Simulation summary

Q: What does PET-OMAD-S+D3(BJ) (machine-learned potential) give for GaAl2NP2 (space group Imm2, No. 44)?
A: The elastic Debye temperature is 527.9 K.

Task: estimate the r2SCAN meta-GGA result for MgSnPAs (space group I212121, No. 24).
Answer: static dielectric constant 11.4

Task: estimate the MACE-MPA-0 (machine-learned potential) result for V6C3N (space group R3, No. 146).
Answer: volume 10.1 Å³ per atom

Task: estimate the PET-MAD-S 1.6 (machine-learned potential) result for Zr2PdN (space group P63/mmc).
Answer: lowest optical phonon at the zone centre (negative if imaginary) 43.57 cm⁻¹

Q: What does HSE06 hybrid DFT give for CsNbO3 (space group R3m) (remark: doubtful)?
A: The hole mass (harmonic mean over directions) is 2.771 m_e.

Task: estimate the r2SCAN meta-GGA result for Li2ScBS4 (space group I-4, No. 82).
Answer: volume 19.1 Å³ per atom

Q: What does rVV10 give for HfPtS3Te (space group P3m1, No. 156)?
A: The lowest optical phonon at the zone centre (negative if imaginary) is 23.07 cm⁻¹.

Task: estimate the HSE06 hybrid DFT result for ZnSiPAs (space group I212121, No. 24).
Answer: formation energy -0.33 eV per atom

Task: estimate the DFT (PBEsol) result for Y2PBi (space group P4/nmm, No. 129).
Answer: volume 29.2 Å³ per atom

Q: What does r2SCAN meta-GGA give for CaCu (space group R-3m)?
A: The phonon-limited resistivity at 300 K is 8.6 μΩ cm.

Q: What does DFT-LDA give for Sb2S2Te (space group R-3m, No. 166) (+0.75% (0001) biaxial strain)?
A: The theoretical smallest direct gap is 0.738 eV.

Q: What does PET-OMAD-S (machine-learned potential) give for HgCd2S3 (space group I-4m2)?
A: The elastic constant C44 is 24.30 GPa, the Poisson's ratio (Hill average) is 0.378, the longitudinal speed of sound in a polycrystal is 3.739 km/s, the transverse speed of sound in a polycrystal is 1.657 km/s and the elastic Debye temperature is 190.6 K.

Task: estimate the r2SCAN meta-GGA result for FrAu3S2 (space group P-3m1).
Answer: volume 30.9 Å³ per atom

Task: estimate the r2SCAN meta-GGA result for MgCdTeS (space group Pm, No. 6).
Answer: static dielectric constant 8.1

Q: What does v2-sregTM give for Gd3RbNa2S6 (space group C2/m, No. 12)?
A: The largest spin moment on one atom is 6.794 μB.

Task: estimate the MACE-MPA-0 (machine-learned potential) result for Rb4K4Se3S (space group Pm, No. 6).
Answer: bulk modulus 17 GPa

Task: estimate the EAM (force field) result for CuMo5 (space group Cmmm, No. 65) (keeping the TiMo5 lattice) (remark: without LO-TO splitting).
Answer: highest zone-center phonon 265 cm⁻¹

Task: estimate the PET-OMat-S (machine-learned potential) result for Hf2GaN (space group P63/mmc) (+1.5% uniaxial strain along [1-100], other dimensions held) (remark: without LO-TO splitting).
Answer: highest zone-center phonon 527 cm⁻¹

Q: What does r2SCAN meta-GGA give for CsBi2F7 (space group Cmmm, No. 65) (uniaxially strained by +1.5% along [001])?
A: The energy relative to the unstrained cell is 1.742 meV/atom and the uniaxial stress, positive in tension is 1.903 GPa.

Task: estimate the SevenNet-0 (machine-learned potential) result for CaPb3Ga4O10 (space group P1).
Answer: formation energy -1.69 eV per atom

Q: What does DFT-LDA give for Sr2ZnAsSb (space group P21/m, No. 11)?
A: The volume is 29.0 Å³ per atom.

Q: What does GFN1-xTB (tight binding) give for Al2Ga4PAs5 (space group Pmm2, No. 25)?
A: The shear modulus (Hill average) is 29.50 GPa, the Young's modulus (Hill average) is 75.65 GPa, the highest zone-centre vibration of the computed cell is 375.3 cm⁻¹, the Poisson's ratio (Hill average) is 0.282, the Vickers hardness (empirical estimate) is 4.454 GPa and the longitudinal speed of sound in a polycrystal is 4.673 km/s.

Q: What does HSE12s give for MgYScPt2 (space group F222)?
A: The theoretical band gap is 0.00 eV.

Q: What does PET-MAD-S 1.6+D3(BJ) (machine-learned potential) give for CsGeTlCl6 (space group P312, No. 149)?
A: The elastic constant C11 is 6.67 GPa, the elastic constant C12 is 34.87 GPa, the elastic constant C13 is 11.84 GPa, the elastic constant C33 is 16.46 GPa and the elastic constant C44 is 4.32 GPa.

Q: What does HSE06 hybrid DFT give for CeSnO4 (space group P4/mmm, No. 123) (-3% (001) biaxial strain) (remark: without LO-TO splitting)?
A: The highest zone-center phonon is 662 cm⁻¹.

Q: What does vdW-DF3-opt2 give for Y2CuAl3 (space group Cm, No. 8)?
A: The theoretical band gap is 0.00 eV.

Task: estimate the r2SCAN meta-GGA result for Cu2InGaSe2Te2 (space group C2, No. 5) (+1.5% (001) biaxial strain).
Answer: lowest optical phonon at the zone centre (negative if imaginary) 55.15 cm⁻¹

Q: What does PET-OMAD-S (machine-learned potential) give for SrCaAuP (space group F-43m)?
A: The volume is 23.6 Å³ per atom.

Task: estimate the optB88-vdW result for TiPtS3Se (space group P3m1, No. 156).
Answer: formation energy -0.66 eV per atom

Q: What does r2SCAN0+SOC give for Cu2CdSiSeTe3 (space group Cm, No. 8)?
A: The volume is 26.5 Å³ per atom.

Task: estimate the AM05 result for ZnIn4Sb4S (space group R3m, No. 160).
Answer: volume 32.2 Å³ per atom

Task: estimate the DD-r2SCANH result for Ba2Bi2O2Te3 (space group C2/m, No. 12).
Answer: theoretical band gap 1.86 eV